Computed values

| Crystal | Space group | Case | Theory | Remark | Result |
|---|---|---|---|---|---|
| dissociation of adsorbed NbH3 into NbH2* and H* on Si-terminated NbSi2(10-12) | - | - | rev-vdW-DF2 | this method puts whole depositions too far uphill; the surface itself rearranges | ΔE_r (each adsorbed species calculated separately) -0.33 eV |
| hexagonal AlN (aluminum nitride) | P63mc | Mn solute atom at an Al lattice site near the I1 SF on (0001), charge -1 | r2SCAN | not checked against measurements | dopant segregation energy at the site closest to the fault plane, taken from the side of the polar fault with the lower dopant energy, negative values meaning segregation is favored 0.108 eV; dopant segregation energy at the most favorable site near the fault, taken from the side of the polar fault with the lower dopant energy, negative values meaning segregation is favored -0.046 eV |